DFT results

| crystal | space group | case | functional | remark | lattice strain perpendicular to the (0001) planes [%] |
|---|---|---|---|---|---|
| Si6GeSn5 | P3m1 | (0001) plane strained biaxially by -1% | PBE | - | 0.340 |
| 2H-WSSe | - | (0001) plane strained biaxially by +2% | r2SCAN+D3(BJ) | - | -0.751 |
| Cd2SeTe | P3m1 | (0001) plane strained biaxially by +2.4% | PBE | - | -1.848 |
| InGaZnO4 (IGZO) | R3m | (0001) plane strained biaxially by -2% | PBEsol | - | 1.912 |
| HfVN2 | P-6m2 | (0001) plane strained biaxially by +1.2% | PBEsol | - | -0.644 |
| InAlPSb | R3m | (0001) plane strained biaxially by +3% | PBE | - | -1.526 |
| NbS2 | P-3m1 | +1% biaxial strain in the (0001) plane | PBE+D3(BJ) | - | -0.379 |
| Li2TaNbO6 | R3 | +2% biaxial strain in the (0001) plane | PBEsol | - | -1.131 |
| 2H-tungsten diselenide | P63/mmc | (0001) plane strained biaxially by +4.5% | PBE+D3(BJ) | - | -1.626 |
| Hf5Al2C3 | R-3m | (0001) plane strained biaxially by -1.2% | PBE | - | 0.620 |
| TiSnS4 | P3m1 | (0001) plane strained biaxially by +1% | PBE+D3(BJ) | - | -0.591 |
| In2GaAlO6 | P-6m2 | (0001) plane strained biaxially by -1% | PBE | - | 0.884 |
| HfZr4N5 | R-3m | (0001) plane strained biaxially by -1% | PBE | - | 0.845 |
| In4AlGaSb6 | P3m1 | (0001) plane strained biaxially by -2.4% | PBE | - | 1.371 |
| HfZr4CN4 | R3m | -1.5% biaxial strain in the (0001) plane | PBE | - | 1.178 |
| TiMo2NbS8 | P3m1 | (0001) plane strained biaxially by +2% | PBE+D3(BJ) | - | -0.666 |
| CdZnTi2O6 | R3 | (0001) plane strained biaxially by +0.5% | PBEsol | - | -0.474 |
| Cd2HgF6 | P-3m1 | (0001) plane strained biaxially by -3% | r2SCAN | - | 4.576 |
| SrCaCd4Sb4 | P-3m1 | (0001) plane strained biaxially by +1% | PBEsol | - | -0.777 |
| TaNbC2 | P-6 | (0001) plane strained biaxially by +1.5% | LDA | - | -1.331 |
| PdNi6Cu2Sn3 | P-3m1 | -1.5% biaxial strain in the (0001) plane | PBEsol | - | 1.173 |
| Li4CaCdGe2 | R-3m | (0001) plane strained biaxially by -1% | PBE | - | 0.924 |
| Li2MgMnPd4 | R-3m | (0001) plane strained biaxially by -1.2% | PBEsol | - | 0.819 |
| LaYAl2S6 | R32 | (0001) plane strained biaxially by +1.2% | PBEsol | - | -1.160 |
| CdCl2-type nickel dichloride | - | (0001) plane strained biaxially by -1% | rev-vdW-DF2 | - | 0.650 |
| Fe2PdMn | P3m1 | +2% biaxial strain in the (0001) plane | PBEsol | not the ground state; doubtful | -0.991 |
| Bi2Te2Se | R-3m | (0001) plane strained biaxially by -2% | PBE+D3(BJ) | - | 2.204 |
| HgZnS2 | P3m1 | (0001) plane strained biaxially by -0.8% | LDA | - | 0.650 |
| Ga3AlPAs3 | R3m | (0001) plane strained biaxially by +2% | PBEsol | - | -0.921 |
| ZrMoN2 | P-3m1 | (0001) plane strained biaxially by +1% | PBEsol | - | -0.549 |
| BaSr2Cl6 | P-6 | -3% biaxial strain in the (0001) plane | r2SCAN | - | 3.026 |
| rhombohedral lanthanum gallate | R-3c | (0001) plane strained biaxially by +1.2% | PBE | - | -0.755 |